harmonic transition-state theory on RPBE//rev-vdW-DF2 predicts that the reaction Zn(C2H5)* + MoO2Br2* → Zn(C2H5)Br* + MoO2Br* on Mo(110) (remark: only an estimate, as no saddle converged; a reactant or product has no intact minimum) has a log10 k_fwd (s⁻¹ per site, unit coverages) at 200 °C of 0.6, a log10 k_fwd (s⁻¹ per site, unit coverages) at 300 °C of 2.6 and a log10 k_fwd (s⁻¹ per site, unit coverages) at 400 °C of 3.9.

harmonic transition-state theory on r²SCAN+rVV10//rev-vdW-DF2 predicts that the reaction SiC(CH3)(NCH3)2* → Me-amd* + Si* on Ru(10-11) (Me-amd: N,N'-dimethylacetamidinate) (remark: the same calculation in rev-vdW-DF2 missed its lab check on barriers) has a lg(k_fwd/s⁻¹) at 200 °C of 11.4, a lg(k_fwd/s⁻¹) at 300 °C of 11.7, a lg(k_fwd/s⁻¹) at 400 °C of 11.9 and a log10 of the reverse reaction rate per site in s⁻¹ at unit coverages and 300 °C of -2.0.